{"formula": "Lu2Mg3O6", "sg": "Cmc21", "xc": "DFT (r2SCAN)", "total magnetic moment per atom [μB per atom]": 0.00}
{"formula": "RbLi4AsI2", "sg": "P4/mmm", "case": "Te on I's site", "xc": "the study of a defect (r2SCAN+rVV10, against HSE06's band edges, with one trapped carrier's self-interaction removed)", "defect formation energy E_f (EF at midgap, most favorable chemical potentials) [eV]": 0.04}
{"formula": "GdBi8Ge7SbTe19", "sg": "Cm", "xc": "hybrid DFT (HSE06)", "computed energy band gap [eV]": 1.11}
{"formula": "La3Ti20N30", "sg": "P2/m", "xc": "DFT (r2SCAN)", "cell volume per atom [Å³/atom]": 12.4}
{"formula": "IrSbS", "sg": "Pmn21", "xc": "QSGW with the vertex", "quasiparticle band gap from QSGW including vertex corrections [eV]": 0.97, "lowest direct QP bandgap (QSGW incl. vertex correction) [eV]": 1.59}
{"formula": "Ca3Cu4Si2", "sg": "Cmmm", "xc": "DFT-PBEsol", "total magnetic moment per atom [μB per atom]": 0.00}
{"formula": "Mg2Sn2As3P", "sg": "C2", "xc": "r2SCAN+rVV10", "ρ_calc [g cm⁻³]": 4.21, "ΔE vs. competing phases [meV atom⁻¹]": 2, "E_coh [eV per atom]": 3.31}
{"formula": "Sr2Ag5Sn3", "sg": "Ibam", "xc": "DFT (r2SCAN)", "total magnetic moment per atom [μB per atom]": 0.00}
{"formula": "CsScO2", "sg": "P63/mmc", "xc": "r2SCAN+rVV10", "ρ_calc [g cm⁻³]": 5.47, "ΔE vs. competing phases [meV atom⁻¹]": 77, "E_coh [eV per atom]": 5.56}
{"formula": "Pd2Al (001) surface", "sg": "I4/mmm", "xc": "DFT (r2SCAN)", "surface energy [J/m^2]": 1.45}
{"formula": "Ba4Nd2Cu5TaO14", "sg": "Pmm2", "case": "O interstitial (O_i)", "xc": "DFT (r2SCAN)", "remark": "4f moments left out", "binding energy of a single interstitial O atom [eV]": 2.20, "relaxation volume Ω_rel of an interstitial oxygen atom [Å³]": -5.6, "ΔM_tot of the cell on adding one O atom [μ_B]": 0.27, "absolute value of the volume change upon addition of a single oxygen atom [Å³]": 5.6}
{"formula": "CsV4O10", "sg": "C2/m", "xc": "DFT (r2SCAN)", "remark": "the magnetic order is undecided", "total magnetic moment per atom [μB per atom]": 0.00}